DFT results

When ZrO2 in the tetragonal P42/nmc phase with 3.12% lanthanum and 3.12% vanadium substitution on the cation sublattice (zero pressure, one Zr30LaVO64 SQS) is calculated with DFT-LDA (remark: not checked against measurements), the mean electronic dielectric constant is 5.64.
We ran DFT-LDA on HfO2 in the tetragonal P42/nmc phase with 6.25% scandium and 6.25% phosphorus substitution on the cation sublattice (zero pressure, one Hf28Sc2P2O64 SQS) (remark: not checked against measurements; the tetragonal cell is distorted, and is tetragonal only on average; the cell is held, and may deform if free) and found that its mean electronic dielectric constant is 5.02.
When polar orthorhombic (Pca21) HfO2 with Y on 6.25% of the cation sites and H on 3.12% of the anion sites (stress-free, one quasi-random Hf30Y2O62H2 cell) is calculated with HSE (remark: not checked against measurements), the mean electronic dielectric constant is 4.40.
We ran r2SCAN+rVV10 on the P21/c monoclinic phase of Hf0.5Zr0.5O2 with Mg dopants on 6.25% of cation sites and W co-dopants on 6.25% (zero pressure, one Hf14Zr14Mg2W2O64 SQS) (remark: not checked against measurements) and found that its mean electronic dielectric constant is 4.81.
We ran r2SCAN+rVV10 on the P21/c monoclinic phase of HfO2 with Mg dopants on 3.12% of cation sites and Mo co-dopants on 3.12% (zero pressure, one Hf30MgMoO64 SQS) (remark: not checked against measurements) and found that its mean electronic dielectric constant is 4.70.
We ran r2SCAN+rVV10 on the P21/c monoclinic phase of HfO2 with Ca dopants on 3.12% of cation sites and Ta co-dopants on 6.25% (zero pressure, one Hf29Ta2CaO64 SQS) (remark: not checked against measurements) and found that its mean electronic dielectric constant is 4.62.
We ran HSE on polar o-ZrO2 co-doped with cation-site Al (3.12%) and anion-site Cl (1.56%) (zero pressure, one Zr31AlO63Cl SQS) (remark: not checked against measurements) and found that its mean electronic dielectric constant is 4.65.
When polar orthorhombic HfO2 (space group 29) with cation-site Ho at 18.8% and compensating O vacancies on 4.69% of the O sublattice (zero pressure, one Hf26Ho6O61 SQS) is calculated with GGA-PBEsol (remark: not checked against measurements; the polar phase is strongly distorted), the mean electronic dielectric constant is 4.95.